Simulation summary

## Sc$_3$MgZn (space group No. 63)
r2SCAN meta-GGA results
mean Bader basin volume (Sc): 16.7 Å³
mean Bader basin volume (Mg): 19.1 Å³
mean Bader basin volume (Zn): 35.8 Å³

## V$_3$NiP$_2$ (space group No. 26)
r2SCAN meta-GGA results
resistivity times mean free path along worst axis: 39.0 ×10⁻¹⁶ Ω m²

## InGeF$_5$ (space group No. 71)
HSE06 hybrid DFT results
theoretical band gap: 4.04 eV

## Cs$_3$NpF$_6$ (space group No. 12)
r2SCAN meta-GGA results
magnetisation: 0.18 T

## CH$_8$BLiN$_2$O (space group No. 15)
r2SCAN+rVV10 results
mean electron mass: 2.20 m_e

## MgV$_4$O$_{10}$·4H$_2$O (space group No. 2)
r2SCAN+U shifted to the HSE06 gap results
onset of direct absorption at 1 per μm: 3.33 eV
theoretical onset above band gap: 0.15 eV
onset of direct absorption at 10 per μm: 3.49 eV
direct absorption at 589 nm: 0.00 per μm
efficiency of an ideal solar cell 0.5 μm thick by direct absorption: 1.9 %

## NiFeTe$_2$ (space group No. 115)
HSE06 hybrid DFT results
theoretical band gap: 0.67 eV

## AgTe$_5$ (space group No. 8)
r2SCAN+rVV10 results
theoretical band gap with spin-orbit coupling: 0.00 eV